First-principles data

MACE-MPA-0 (machine-learned potential) gives potassium manganese oxide (KMnO₂) (P2/c, #13) a highest phonon frequency at q = 0 for the cell used in the calculation of 530.1 cm^-1.

MACE-MPA-0 (machine-learned potential) predicts that TiAl₃ intermetallic (I4/mmm, #139) (using the CrAl₃ cell parameters) has a highest phonon frequency at q = 0 for the cell used in the calculation of 409.8 cm^-1.

HSE06 gives In₃GaS₂Se₄ (P1, #1) a highest phonon frequency at q = 0 for the cell used in the calculation of 380.5 cm^-1 and an energy of mixing ΔE_mix (reference states: Ga₂SSe₂ and In₂SSe₂, both in space group Imm2) of 2.535 meV/atom.

MACE-MPA-0 (machine-learned potential) predicts that KCrO2 (Cmcm) has a highest phonon frequency at q = 0 for the cell used in the calculation of 563.2 cm^-1.

PBEsol gives vanadium indium fluoride (VInF₃) (Pm-3m, #221) ((111) in-plane biaxial strain of -3%, no out-of-plane cell relaxation) a highest phonon frequency at q = 0 for the cell used in the calculation of 511.4 cm^-1, a largest local magnetic moment (spin contribution) of 2.241 Bohr magnetons, a strain energy per atom of 14.20 meV/atom and an average in-plane stress (tensile positive) of -5.753 GPa.

PBEsol gives silver gallium selenide (AgGaSe₂) (C2, #5) a highest phonon frequency at q = 0 for the cell used in the calculation of 259.2 cm^-1.

r²SCAN predicts that calcium vanadium oxide (Ca₂VO₃) (Immm, #71) (-1.6% strain applied along the [010] axis) has a highest phonon frequency at q = 0 for the cell used in the calculation of 520.3 cm^-1, a largest local magnetic moment (spin contribution) of 2.332 Bohr magnetons, a strain energy per atom of 2.812 meV/atom and a uniaxial normal stress (compression negative) of -4.732 GPa.

PET-OMat-S (machine-learned potential) gives BaAu₅ intermetallic (P6/mmm, #191) a highest phonon frequency at q = 0 for the cell used in the calculation of 154.1 cm^-1.